With HSE06, we obtain for Sc<sub>2</sub>TiNbGe<sub>2</sub> in P-4m2, #115 a lowest zone-center optical phonon frequency (negative if imaginary) of 129.9 cm⁻¹.
With MACE-MPA-0 (machine-learned potential), we obtain for CoCrO3 in R-3 a compression modulus of 162 GPa.
With SevenNet-0 (machine-learned potential), we obtain for Al2Ga2Sb3As in P3m1 (remark: without LO-TO splitting) a top zone-centre optical mode of 313 cm⁻¹.
Calculations on ZrPd<sub>2</sub>O<sub>6</sub> in P-31m, #162 with r2SCAN yield a lattice parameter a of 5.092 Å, a c-axis lattice parameter of 4.529 Å, a crystal density of 6.531 g/cc, a mean nearest-neighbor separation of 2.002 Å, a minimum distance from Pd to its nearest neighbors of 1.989 Å and a longest Pd bond length in the first coordination shell of 1.989 Å.
Calculations on HfZrTa<sub>2</sub>V<sub>4</sub>Ge<sub>4</sub> in I4mm, #107 with PBEsol yield a cell volume per atom of 15.5 A^3/atom.
Calculations on Sc<sub>2</sub>YGaN<sub>4</sub> in R3m, #160 with LDA yield a cell volume per atom of 11.3 A^3/atom.
With PET-OMAD-S (machine-learned potential), we obtain for BeHg<sub>4</sub>Se<sub>5</sub> in I-4, #82 ((001)-plane biaxial strain: +2%) an elastic strain energy of 3.070 meV per atom and an average in-plane stress (σ<sub>xx</sub> + σ<sub>yy</sub>)/2 (tensile > 0) of 0.936 GPa.
Calculations on Cd<sub>7</sub>S<sub>2</sub>Te<sub>5</sub> in R3m, #160 with PBEsol yield a Hill-averaged shear modulus G<sub>H</sub> of 14.56 GPa, a Hill-averaged Young's modulus of 39.39 GPa, an elastic stiffness constant C<sub>11</sub> of 67.64 GPa, an elastic stiffness constant C<sub>12</sub> of 33.79 GPa, an elastic stiffness constant C<sub>13</sub> of 31.19 GPa and an elastic stiffness constant C<sub>33</sub> of 74.75 GPa.
With BEEF-vdW, we obtain for cubic double perovskite Sr<sub>2</sub>AlTaO<sub>6</sub> (remark: without LO-TO splitting) a top zone-centre optical mode of 827 cm⁻¹.
Calculations on CsTl<sub>2</sub>I<sub>3</sub> in P-3m1, #164 with WC (remark: without LO-TO splitting) yield a top zone-centre optical mode of 82 cm⁻¹.
With N12, we obtain for CsRbK<sub>2</sub>OI<sub>2</sub> in I4mm, #107 (remark: doubtful) a hole eff. mass (directional harmonic avg.) of 2.118 m0.
Calculations on Mn<sub>2</sub>Sn in P4/nmm, #129 with PET-OMat-S (machine-learned potential) (remark: without LO-TO splitting) yield a top zone-centre optical mode of 216 cm⁻¹.